Calculated properties

With r2SCAN meta-GGA, we obtain for cubic CoMoVTi (space group F-43m, No. 216) an EPC constant λ of 0.163 and an electron mean free path λ (300 K) of 12.19 nm.